First-principles data

Within MS1, the trigonal Pb₂CdSTe₂(101̄0) surface in P3̄m1 (11.3 Å thick film) is found to have an electron affinity of 4.19 eV. the rhombohedral RbAgF₂(112̄0) surface in R3̄m (12.3 Å thick film) was studied in HSEsol+SOC, where its electron affinity equals 1.85 eV. Within r2SCAN, the rhombohedral CdZn₂S₂Se(112̄0) surface in R3m (7.9 Å thick film) is found to have an electron affinity of 3.72 eV. the rhombohedral Pb₃Sn₂S₂Se₃(112̄0) surface in R3m (4.2 Å thick film) was studied in LDA, where its electron affinity equals 3.68 eV. Within r2SCAN, the orthorhombic ordered In₀.₂Al₀.₈P₀.₄As₀.₆(100) surface in Imm2 (8.0 Å thick film) is found to have an electron affinity of 4.11 eV. Within r2SCAN, the tetragonal AcOCl(100) surface in P4/nmm (4.2 Å thick film) is found to have an electron affinity of 1.78 eV. the orthorhombic ordered Hg₀.₂Zn₀.₈S₀.₂Te₀.₈(100) surface in Imm2 (8.5 Å thick film) was studied in HSE06, where its electron affinity equals 3.49 eV. Within HISS, the rhombohedral CaLaAsSe(112̄0) surface in R3m (6.4 Å thick film) is found to have an electron affinity of 2.90 eV. A freestanding sheet of monoclinic ZrS₂I₂ in C2/m (2-layer stack) was studied in HISS+SOC, where its electron affinity equals 4.30 eV. the tetragonal Na₄SnSe₄(001) surface in P4̄2₁c (14.5 Å thick film) was studied in HSE06, where its electron affinity equals 3.72 eV. Within HSE06, the monoclinic Sc₄TiO₄Se₄(100) surface in C2/m (19.7 Å thick film) (remark: doubtful) is found to have an electron affinity of 3.82 eV. Within LDA, the monoclinic ordered SrS₀.₈Se₀.₂(100) surface in C2/m (12.3 Å thick film) is found to have an electron affinity of 2.10 eV. Within PBEsol, the (010) surface of Ba2ThCu2S5 in C2/m (4.1 Å film) is found to have an electron affinity of 2.28 eV. the monoclinic KMnCl₃(010) surface in P2₁/m (7.8 Å thick film) was studied in r2SCAN (remark: not the ground state), where its electron affinity equals 2.67 eV. A freestanding sheet of monoclinic CaOCl in C2/m (3-layer stack) was studied in LDA, where its electron affinity equals 4.57 eV. Within HSE06, the cubic NaCaP(110) surface in F4̄3m (9.5 Å thick film) is found to have an electron affinity of 2.30 eV. Within HSE06, the (010) surface of BeHg5Te6 in Cm (13.5 Å film) is found to have an electron affinity of 4.11 eV. A freestanding sheet of rhombohedral MnC₂O₆ in R3̄ (2-layer stack) was studied in r2SCAN, where its electron affinity equals 5.72 eV. Within r2SCAN, a neutral V(Cl) center (2-fold site) in a sheet of LiZnCl₃ (40 atoms per supercell) (remark: doubtful) is found to have an electron affinity of 4.91 eV. A freestanding sheet of InSb₃Se₄Te₂ was studied in PBEsol (remark: doubtful), where its electron affinity equals 4.94 eV. the trigonal Cd₂ZnS₂Te(112̄0) surface in P3m1 (6.2 Å thick film) was studied in HSE03+SOC, where its electron affinity equals 3.68 eV. the monoclinic Cu₂HgGeSSe₃(010) surface in Cm (12.1 Å thick film) was studied in HSE12s, where its electron affinity equals 4.81 eV. the wolframite-type InNbO₄(010) surface (17.4 Å thick film) was studied in HSE03, where its electron affinity equals 3.23 eV. the hexagonal AgAlO₂(101̄0) surface in P6₃/mmc (12.5 Å thick film) was studied in SG4, where its electron affinity equals 3.90 eV. The (100) surface of RbAuSe in Cmcm (10.1 Å film) was studied in HISS, where its electron affinity equals 2.10 eV. A freestanding sheet of MoO₂Cl₂ was studied in PBEsol, where its electron affinity equals 5.88 eV. Within r2SCAN, the monoclinic ordered InGaS₁.₅Se₁.₅(100) surface in C2 (9.5 Å thick film) is found to have an electron affinity of 4.91 eV. the tetragonal Na₃GaI₄(100) surface in I4/mmm (16.0 Å thick film) was studied in r2SCAN, where its electron affinity equals 2.44 eV. the monoclinic ordered PdSe₀.₅S₁.₅(100) surface in P2₁ (17.3 Å thick film) was studied in MS-PBEl, where its electron affinity equals 4.37 eV. Within HSE06, the monoclinic In₂AlAs₃(100) surface in C2 (12.6 Å thick film) is found to have an electron affinity of 3.87 eV. Within PBEsol, the monoclinic IrSiTe(010) surface in P2₁/c (6.3 Å thick film) is found to have an electron affinity of 4.66 eV. A freestanding sheet of monoclinic RhBr₃ in C2/m (4-layer stack) was studied in rVV10, where its electron affinity equals 5.07 eV.